Simulation summary

Within r2SCAN+rVV10, GdTe₃ (Cmcm, #63) is found to have an exfoliation energy of 23.0 meV/Å².